Computed values

Calculations on the point defect Pbᵢ× in Pb₇SSe₂Te₄ [P1, triclinic] (28-atom cell) with HSE12s yield a computed widest gap near the Fermi level of 0.224 eV and a computed gap between filled and empty levels of 0.167 eV.

Calculations on the (101̄0) facet of Sr₂CaAg₆ [P6/mmm, hexagonal] (7.1 Å film) with PET-OMAD-S (machine-learned potential) yield a surface energy of 0.78 J/m².

With LDA, we obtain for NiZnAs [P4/nmm] a bulk modulus of 132 GPa.

With HISS, we obtain for the (010) facet of SrZrSe₃ [Pnma, orthorhombic] (5.9 Å film) a computed band gap of 2.64 eV.

With r²SCAN, we obtain for a sheet of NbSn₂S₄Se₂ [C2/m, monoclinic] (2 layers) a computed band gap of 0.00 eV.

Calculations on the (11-20) surface of CaZrNi2Sb2 [R3m] (4.3 Å film) with HSE yield an electron affinity of 2.76 eV.

Calculations on the point defect Mn(Ir) in IrNi₆Cu [P4/mmm, tetragonal] (1 in 4) with r²SCAN+rVV10 yield a density of states within about 0.4 eV of the Fermi level of 0.963 states/eV per atom, a spin polarisation near the Fermi level of -51.63 %, a net spin moment of the cell of 22.95 μB and a largest spin moment on one atom of 3.712 μB.

Calculations on the point defect Ga(Mo) in scheelite-type BaMoO₄ (12.5% Ga) with HSE yield a lattice constant a of 5.632 Å, a lattice constant c of 12.84 Å, a mean distance from the doped site to its 4 nearest neighbours of 1.838 Å and a change in volume per atom of 0.645 %.

With vdW-DF3-opt2, we obtain for the (001) facet of NbNiB₂ [Pnma, orthorhombic] (4.1 Å film) (remark: doubtful: it includes the strain energy of another functional's geometry) a surface energy of 3.23 J/m².

With LDA, we obtain for a sheet of AlOCl [Pca2₁, orthorhombic] (1 layer) an ionization potential of 8.11 eV.

With r²SCANh, we obtain for Rb₂TlCl₅ [I4mm, tetragonal] a computed band gap of 3.37 eV.

Calculations on the (112̄0) facet of Nb₄GeC₂Sb [P6̄m2, hexagonal] (8.2 Å film) with vdW-DF2 yield a work function of 3.94 eV.

With GGA-PBEsol, we obtain for Ca₃Mg₃Pd₅AuGa₆ [P31m, trigonal] (middle pair) (remark: doubtful) an interaction energy of the pair (negative for attraction) of 0.065 eV.

Calculations on the point defect V(Zr)× in ZrAuCu₄ [F4̄3m, cubic] (24-atom cell, from the pure elements) with r²SCAN-L (remark: doubtful: it includes the strain energy of another functional's geometry) yield a formation energy of 2.74 eV.

With GGA-PBEsol, we obtain for the (001) facet of TaV₂Ge₆ [C222, orthorhombic] (13.2 Å film) a surface energy of 1.78 J/m².

Calculations on the (0001) facet of Fe₅Al₂ [R3̄m, rhombohedral] (11.6 Å film) with HSE yield a computed band gap of 0.00 eV.

With HSE, we obtain for As substituting for Si in Zr3Pd4Ge2Si2 [C2/m] (1 in 6) a density of states within about 0.4 eV of the Fermi level of 0.258 states/eV per atom.

Calculations on NaSrTa2O6 [Cmmm] with r²SCAN yield a lattice constant a of 7.924 Å, a lattice constant b of 7.938 Å and a lattice constant c of 4.007 Å.

Calculations on the point defect Hᵢ× in BaPbF₆ [R3̄m, rhombohedral] (24-atom cell) with GGA-PBEsol yield a net spin moment of the cell of 1 μB and a largest spin moment on one atom of 0.190 μB.

Calculations on the (110) facet of Co₂AgAl₃ [P4/mmm, tetragonal] (8.0 Å film) with SevenNet-l3i5 (machine-learned potential) yield a surface energy of 1.34 J/m².

Calculations on MgVCo₂ [P4/mmm, tetragonal] with GGA-PBEsol yield a density of states within about 0.4 eV of the Fermi level of 0.910 states/eV per atom, a spin polarisation near the Fermi level of 12.00 % and a largest spin moment on one atom of 0.486 μB.

Calculations on the (101̄0) facet of Ba₂LaAg₆ [P6/mmm, hexagonal] (7.2 Å film) with r²SCAN yield a work function of 2.84 eV.

With r²SCAN, we obtain for BaRhCu₂ [R3̄m, rhombohedral] a volume of 21.6 Å³ per atom.

With GGA-PBEsol, we obtain for Mg₃Au₂Ag₂ [R3̄m, rhombohedral] a density of states within about 0.2 eV of the Fermi level of 0.285 states/eV per atom.